First-principles data

| Crystal | Space group | System | Theory | Remark | Result |
|---|---|---|---|---|---|
| In-Zn-O in the amorphous phase (In:Zn at. ratio 1:1) | - | In atom (with a share of the trapped electrons; neighbours O at 2.13, 2.14, 2.19 and 2.33 Å; nearest metal In at 2.92 Å; 2.01 Å from the defect) at an O vacancy (charge 0; the missing O was bonded to 4 In; nearest metals In at 1.4 Å, In at 2.0 Å, In at 2.4 Å, In at 2.5 Å and Zn at 3.3 Å) | HSE06 on r2SCAN geometries | such values missed their lab check, which had only other elements; a learned potential made the glass | indium-115 quadrupolar coupling C_Q -211 MHz; ηQ 0.64 |
| o-hafnium oxide | Pca2₁, #29 | Ti_Hf-Zr_Hf pair, charge +1, spin 1/2, about C1 symmetry, nucleus: O with 2 Hf at 2.14 to 2.26 Å, 1 Ti at 2.15 Å and 1 O at 2.30 Å, with the most spin | HSE06 | a lower, rearranged state exists; the electron may be partly the host's own | site-projected net spin of p character (PAW sphere) 0.528 electrons |
| gaseous SeMe | - | name: methylselenium | G0W0@ωB97X-D3(BJ)//ωB97X-D3(BJ) | not checked against measurements | ionization energy of occupied level 1, counted from the highest, degenerate levels grouped 8.7 eV; ionization energy of occupied level 2, counted from the highest, degenerate levels grouped 9.2 eV; ionization energy of occupied level 3, counted from the highest, degenerate levels grouped 10.3 eV; ionization energy of occupied level 4, counted from the highest, degenerate levels grouped 12.2 eV; ionization energy of occupied level 5, counted from the highest, degenerate levels grouped 12.5 eV; ionization energy of occupied level 6, counted from the highest, degenerate levels grouped 15.1 eV |
| amorphous Ga₂O₃ (a-Ga₂O₃) | - | Ga atom (neighbours O at 1.77, 1.84, 1.89 and 1.93 Å; nearest metal Ga at 3.11 Å; 2.41 Å from the defect) at interstitial H (charge +1; as a hydroxyl; nearest metals Ga at 2.4 Å, Ga at 2.5 Å, Ga at 2.7 Å, Ga at 3.0 Å and Ga at 3.5 Å) | HSE06 ΔSCF on r2SCAN geometries | not checked against measurements; a learned potential made the glass; includes a lasting rearrangement of the glass; without the cell's charged background, about 0.2 eV higher per unit of positive charge | EB(Ga 2p) − ⟨EB(Ga 2p, defect-free film)⟩ -0.32 eV |
| single Ta atom adsorbed at a close-packed step of V(110) | - | - | PBEsol | the adatom is metastable, as it's lower once it enters or rearranges the surface | d(V)_min at the bottom of the step 2.45 Å; Bader partial charge at the base of the step -0.34 e; magnitude of the Hirshfeld-partitioned spin moment at the step foot 0.00 Bohr magnetons |
| cubic Y2O3 | Ia-3 | F on O's site next to F on O's site, charge +1, spin 1/2, about C1 symmetry, nucleus: Y with 6 O at 2.28 to 2.33 Å, 3.89 Å from the atom with the most spin | r2SCAN on HSE06 geometries | this charge is never the stable one | spin density integrated over the atom's Voronoi cell 0.091 electrons |
| HCOOH(ads) → HCOO(ads) + H(ads) on Ru(0001) at an O precoverage of 9.8 nm⁻² | - | A = 1.02 nm² | rev-vdW-DF2 | - | oxygen-hydrogen distance in the activated complex (bond being broken) 1.76 Å; ν‡ (magnitude of the imaginary frequency, fixed slab) 99 cm⁻¹; transition-state net Bader charge of the adsorbate -0.49 e; ΔE_ZPE‡ for the forward reaction -0.17 eV |
| acetylacetone (enol) adsorbed on Ge(100)-(2×1), with one SH and one H on each dimer, and every SH on the same side of the row | - | molecular adsorption, coverage 0.78 nm⁻² | r2SCAN+rVV10 | - | q_ads (Bader, net) 0.00 e; adsorption-induced vacuum level shift -0.39 eV |
| Si(110), with one H on each top Si atom | - | etch step (*Si)(*SiH)2Si• + BCl3(g) → (*Si)(*SiH)2SiCl + BCl2(g) (the dangling bond taking Cl from BCl3), 1.25 nm² cell | transition-state theory on rev-vdW-DF2//r2SCAN+rVV10 | r2SCAN+rVV10 missed its lab check on barriers; semilocal DFT tends to lower or remove radicals' barriers; the products lie above the transition state | log₁₀ of the barrier-crossing rate (s⁻¹ per free site) from the gas phase at 25 °C and 1 Torr -9.3; log₁₀ of the barrier-crossing rate (s⁻¹ per free site) from the gas phase at 250 °C and 1 Torr -4.3; log₁₀ of the barrier-crossing rate (s⁻¹ per free site) from the gas phase at 600 °C and 1 Torr -1.5; common logarithm of the rate coefficient in s⁻¹ for crossing the barrier from the adsorbed state at 25 °C -3.2; common logarithm of the rate coefficient in s⁻¹ for crossing the barrier from the adsorbed state at 250 °C 3.6; common logarithm of the rate coefficient in s⁻¹ for crossing the barrier from the adsorbed state at 600 °C 7.2 |
| In-Ga-O in the amorphous phase (In:Ga at. ratio 1:5) | - | O atom (neighbours Ga at 1.87 Å (which has 4 O), Ga at 1.89 Å (4 O), In at 2.17 Å (4 O); 6.4 Å from the defect) at an O vacancy holding one H (charge 0; as H on metal; the missing O was bonded to 1 In and 2 Ga; nearest metals Ga at 1.9 Å, In at 2.2 Å, Ga at 2.3 Å, Ga at 3.1 Å and Ga at 3.5 Å) | LAK on r2SCAN geometries | a learned potential made the glass; this form is never the stable one in HSE06 | s-orbital spin population in the atom's PAW sphere 0.007 electrons; spin-up minus spin-down p occupancy of the atom's PAW sphere 0.049 electrons |
| wurtzite gallium nitride | - | Mn_Ga-Liᵢ pair, charge 0, spin 5/2, about Cs symmetry, nucleus: Ga with 4 N at 1.91 to 1.97 Å, 3.04 Å from the atom with the most spin | PBEsol on HSE06 geometries | - | spin density integrated over the atom's Voronoi cell 0.012 electrons |
| Ga-Zn-O in the amorphous phase (Ga:Zn at. ratio 1:5) | - | Zn atom (bonded to 4 O at 1.96 to 2.02 Å), pristine structure from quench run 4 | r2SCAN | such values missed their lab check; a learned potential made the glass; the sign means little, as η is near 1 | ⁶⁷Zn quadrupolar coupling constant C_Q 5.8 MHz; ηQ 0.95 |
| extra O atom at an interstitial site near the amorphous Al₂O₃/amorphous In₃GaZn₂O₈ interface | - | 2.2 Å into amorphous Al₂O₃ from interface 1, bonded to 1 Al + 1 In + 1 O at charge +2 and to 2 Al + 1 In at charge -2 | r2SCAN | one site in one model; one charge is only metastable; the defect moves or rebonds away from this site; not converged with the cell's size; its depth differs with its charge; the same calculation in HSE06 missed its lab check | (-1/-2) charge transition level above the VBM of amorphous In₃GaZn₂O₈ 1.31 eV |
| Ti2AlC | P63/mmc | Sc migration by the vacancy mechanism, on Al's site, paired with a vacancy of Al | optB86b-vdW on r2SCAN geometries | the same calculation in r2SCAN missed its lab check; a structure wasn't relaxed in its final electronic state | activation energy for diffusion with a frozen-in vacancy concentration 0.95 eV |
| orthorhombic antipolar Hf₀.₅Zr₀.₅O₂ (space group No. 61, Pbca) containing titanium on 12.5% of its cation sites | - | coherent with the (111) plane of the polar phase at 0% biaxial strain, in its own most stable orientation, one SQS supercell (Hf₁₄Zr₁₄Ti₄O₆₄) | r2SCAN | not checked against measurements | shortest edge length of the pseudo-cubic unit cell 4.991 Å; intermediate pseudocubic lattice constant 5.052 Å; length of the longest pseudocubic cell edge 5.235 Å |
| dangling bond of Si3≡Si• type near the Si(001)/HfSiO₄ interface | - | 0.6 Å into the Si from interface 1, the upper (001) face of Si against HfSiO4, total charge -1, reaction: Si-H + H in a bond of the channel → bare Si + H2 | HISS | one path at one site in one model; the bonds that change differ from those named; an end point may not be fully relaxed; the same calculation in HSE06 missed its lab check | energy of the initial state relative to the neutral dangling bond alone, H2 in the gas and an electron at the conduction edge of Si -0.07 eV; energy of the transition state relative to the neutral dangling bond alone, H2 in the gas and an electron at the conduction edge of Si 1.06 eV; energy of the final state relative to the neutral dangling bond alone, H2 in the gas and an electron at the conduction edge of Si 0.00 eV |
| fluorite calcium fluoride | - | Au hopping between interstitial positions, path: the lowest for long-range travel, charge +1 | PBEsol | not checked against measurements | diffusion energy barrier 0.86 eV; migration volume ΔVm = ∂Em/∂P 9.3 Å3; biaxial strain sensitivity of the activation energy for migration, (001) plane, tension positive, signed minimum over orientations -96 meV/%; dE_m/dε for in-plane biaxial strain, (001) plane (ε > 0 in tension, max. over orientations) -24 meV/%; (∂Em/∂ε)_min over orientations, uniaxial stress along [110], tension positive -83 meV/%; upper limit over orientations of the slope of hopping barrier versus tensile strain, uniaxial loading along [110] 71 meV/% |
| the aqueous cleavage of the Ti-O bond of Ti(OH)F2-OTi(OH)3 (a cluster model of TiO2) by H2O2 (keeping its O-O bond) | - | 3 further explicit waters, etchant at 1 mol/L, a path on which the metal first binds the new group | ωB97M-V/SMD//B3LYP-D4 | this method missed its lab check; the change with temperature is unreliable; the metal has fewer neighbors than in many solids, so may react far more easily than its film; the metal may hold too few waters; ωB97M-V's barriers on metals are below measured ones; forms with a further bridge, which can be much lower, were left out | overall free-energy barrier ΔG‡ (80 °C, largest climb from the reactants or any earlier minimum) 38.1 kJ mol⁻¹; log10 of the Eyring rate constant per bond (s⁻¹) at 80 °C and 1 M etchant 7.2 |
| rutile-structured SnO₂ (110) surface without adsorbates | - | etch step SOCl2(g) → Cl (on 1 Sn) + SOCl (on 1 O and 1 Sn) (SOCl2 breaking its S-Cl bond), in-plane cell area of 1.29 nm² | r2SCAN+rVV10 | not checked against measurements; no saddle was found; sensitive to the slab's thickness | kinetic barrier from the starting point of the reaction pathway 0.00 eV |
| In-Zn-O in the amorphous phase (In:Zn at. ratio 1:5) | - | O atom (bonded to 1 In and 3 Zn; 2.62 Å from the defect) at interstitial H (charge -1; as H on metal; nearest metals In at 1.8 Å, Zn at 1.8 Å, Zn at 2.8 Å, Zn at 2.9 Å and Zn at 3.0 Å) | HSE06 on r2SCAN geometries | such values missed their lab check; a learned potential made the glass; usually not the lowest form at this charge | ¹⁷O quadrupolar coupling constant C_Q 1.56 MHz |
| interstitial O near the interface of SiO2 on the polar faces of GaN | - | 3.0 Å into the GaN from interface 1, the Ga face, (0001), of GaN against SiO2, bonded to 4 Ga at charge +2, bonded to 3 Ga + 1 N at charge 0, Fermi level at the VBM of GaN, against O2 molecules | HSE06 | one site in one model; includes a wider rearrangement of the stack; the defect moves or rebonds away from this site; not checked against measurements | formation energy (q = +2) -2.21 eV; formation energy (q = +1) -0.83 eV |
| the aqueous cleavage of the Si-Si bond of Si(OH)3-SiH2F (a cluster model of silicon) by HF | - | 3 further explicit waters, etchant at 1 mol/L, associative path | ωB97M-V/SMD//B3LYP-D4 | this method missed its lab check | overall free-energy barrier ΔG‡ (25 °C, largest climb from the reactants or any earlier minimum) 74.0 kJ mol⁻¹; log10 of the Eyring rate constant per bond (s⁻¹) at 25 °C and 1 M etchant -0.2; dilute-limit log k at 25 °C (k = second-order Eyring rate constant per bond in M⁻¹ s⁻¹) -0.2 |
| interstitially incorporated O₂ molecule in amorphous gallium-zinc oxide (Ga:Zn molar ratio of 5:1) | - | void-adjacent site average, EF = E_CBM, vs. O₂(g) | HSE06 (relaxed in HSE06) | a learned potential made the glass; not checked against measurements, and a related check on crystals missed; without dispersion | defect formation energy, q = 0 1.17 eV; defect formation energy, q = -1 0.03 eV; defect formation energy, q = -2 -0.88 eV |
| 2H-WSe2 | P63/mmc | O on Se's site next to O on Se's site, 2H polytype, at the measured lattice, charge 0, D3h symmetry, local vibrational mode: the highest of 4, shared by the defect's O and O | r2SCAN | - | ν_harm 672 cm⁻¹; vibrational frequency in the harmonic approximation with both oxygen atoms of the defect as oxygen-18 rather than oxygen-16 634 cm⁻¹ |